Simulation summary

[rev-vdW-DF2//r²SCAN+rVV10] bare Mo(110) surface, reaction MoCl5 → MoCl5* (between the inhibitors) at a full inhibitor layer of butylamine (bound by BuNH2 → C4H10N* + ½ H2; 5.9 per nm²), less one molecule per cell,, 1.54 nm² cell (remark: not checked against measurements; the adsorbed precursor is ionized, so this holds only at about one per cell; the top may be a constrained point on the way into the layer): activation barrier (from the adsorbed state) = 0.76 eV
[HSE06-D3(BJ)//r²SCAN+rVV10 with a CCSD(T) cluster correction] α-cristobalite SiO₂(101) surface with 4.9 single silanols/nm², etch step (*O)3SiCl + H2O(g) → (*O)2SiCl(OH) + *OH (H2O breaking the Si-O back bond), 1.63 nm² cell (remark: r2SCAN+rVV10 missed its lab check on barriers; a higher saddle may lie on the way): activation barrier (from the adsorbed state) = 1.94 eV, transition-state energy (relative to the separated reactants) = 1.33 eV, reverse barrier = 1.26 eV
[optB88-vdW//r²SCAN+rVV10] hydrogen-terminated silicon (110) surface with one H atom on each topmost Si, reaction BuSH → SBu* + H* (by S-H scission, opening one of the surface's Si-Si bonds; BuSH = butanethiol), 1.25 nm² cell (remark: r2SCAN+rVV10 missed its lab check on barriers): activation barrier (from the adsorbed state) = 1.62 eV, transition-state energy (relative to the separated reactants) = 1.10 eV
[optB88-vdW//r²SCAN+rVV10] β-Si₃N₄(0001) with 6.0 OH/nm² and 6.0 NH/nm², reaction O-H* + MoCp2H2 → O-MoH2(C5H5)* + CpH (MoCp2H2 = bis(cyclopentadienyl)dihydridomolybdenum), 1.50 nm² cell (remark: r2SCAN+rVV10 missed its lab check on barriers; the slab has a lower form): activation barrier (from the adsorbed state) = 1.46 eV, transition-state energy (relative to the separated reactants) = 0.50 eV
[optB88-vdW//r²SCAN+rVV10] OH-terminated amorphous Al₂O₃ (7.2 OH nm⁻²), reaction O-H* + Hf(MeCp)2Me(OMe) → O-Hf(MeCp)2Me* + MeOH (Hf(MeCp)2Me(OMe) = methoxo(methyl)bis(methylcyclopentadienyl)hafnium), 2.22 nm² cell (remark: r2SCAN+rVV10 missed its lab check on barriers; a lower path may exist; includes a rearrangement of the surface; one patch of a glass that a learned potential made; the slab has a lower form): activation barrier (from the adsorbed state) = 0.65 eV
[RPBE//r²SCAN+rVV10] clean Si0.5Ge0.5(001)-2×1, reaction PH3(g) → PH2* + H* (dissociative adsorption) at the two atoms of one dimer (bare Si and bare Si), 2.46 nm² cell (remark: r2SCAN+rVV10 missed its lab check on barriers; one random arrangement of the alloy): activation barrier (from the adsorbed state) = 0.80 eV, transition-state energy (relative to the separated reactants) = 0.05 eV, reverse barrier = 1.71 eV
[r²SCAN+rVV10] clean monoclinic HfO₂(001) surface, etch step CHF3(g) → CHF2 (on 1 Hf and 1 O) + F (on 2 Hf) (CHF3 breaking its C-F bond), 1.06 nm² cell (remark: not checked against measurements; the surface is metastable, as it has a lower form): activation barrier (from the adsorbed state) = 0.69 eV, transition-state energy (relative to the separated reactants) = 0.00 eV, reverse barrier = 3.31 eV, overall barrier (largest rise from any state to a later one) = 0.69 eV
[optB88-vdW//r²SCAN+rVV10] Ru(0001), with a quarter layer of O in hcp hollows (2×2), reaction Ru(EtCp)2 → Ru(EtCp)* + EtCp* (Ru(EtCp)2 = bis(ethylcyclopentadienyl)ruthenium), 1.01 nm² cell (remark: r2SCAN+rVV10 missed its lab check on barriers; a structure isn't fully relaxed; crowded by its periodic images; the saddle may be that of another motion): activation barrier (from the adsorbed state) = 1.81 eV